First-principles data

ZrTiS4 (Imma) by HSE06 → calculated band gap 0.6 eV
Cl2SeTeZr (No. 8) by LDA → calculated band gap 0.2 eV
AlIr2YZr (No. 119) by vdW-DF-cx → calculated band gap 0.0 eV
NbO10P2Sb (No. 99), -0.8% biaxial strain parallel to (001) by HSE06 → calculated band gap 3.4 eV
Br2O2Pb2Sr (No. 12) by HSE06 → calculated band gap 3.4 eV
Ca2O8Pb3 (No. 12), external pressure of 10 GPa by vdW-DF3-opt2 → calculated band gap 1.2 eV
Pb3Si11 (I-4m2) by HSE06 → calculated band gap 0.0 eV
O3PbZr (No. 167) by evGW@r2SCAN → calculated band gap 3.6 eV
CrRh2 (No. 194), (11-20) in-plane biaxial strain of +2%, no out-of-plane cell relaxation by SCAN+rVV10 → calculated band gap 0.0 eV
Bi2S3Sb2Se3 (No. 160) by r2SCAN+D3(BJ) → calculated band gap 0.7 eV
Hg2Se3Te3Zn4 (No. 156) by HSE06 → calculated band gap 0.3 eV
AlMg2NaS4 (No. 121), -2.4% biaxial strain parallel to (100) by HSE06 → calculated band gap 4.5 eV
CdMgS3SeZn2 (No. 8) by HSE06 → calculated band gap 2.6 eV
N2SeZr2 (No. 194), external pressure of 4 GPa by r2SCAN → calculated band gap 0.7 eV
GaSb3Se4Te2 (No. 160), +1.6% biaxial strain parallel to (0001) by r2SCAN (remark: doubtful: the gap is so narrow that the bands may be crossed or inverted) → calculated band gap 0.1 eV
ZnZr5 (No. 189), +0.75% shear deformation between [1-100] and [11-20] by HISS → calculated band gap 0.0 eV
MoNi5 (P-62m) by HISS → calculated band gap 0.0 eV
Pb3S2Se (No. 71) by r2SCAN → calculated band gap 0.7 eV
Ni4SiY (No. 65) by HSE06 → calculated band gap 0.0 eV
Cu3VSe3Te (R3m), on the lattice of Cu3VS3Te by MS2 → calculated band gap 0.9 eV
HgTe2Zn (No. 115), +1.5% biaxial strain parallel to (001) by TASK → calculated band gap 0.9 eV
BaLi3P3Sr2 (No. 155) by DD-RSH-CAM → calculated band gap 1.7 eV
HfN2Zn (No. 141) by HSE12s → calculated band gap 2.1 eV
CsI3Mg (No. 194) by HSE06 → calculated band gap 4.0 eV; vs experimental value: band gap = 4.8 eV (CsNiCl3 type, approximate value)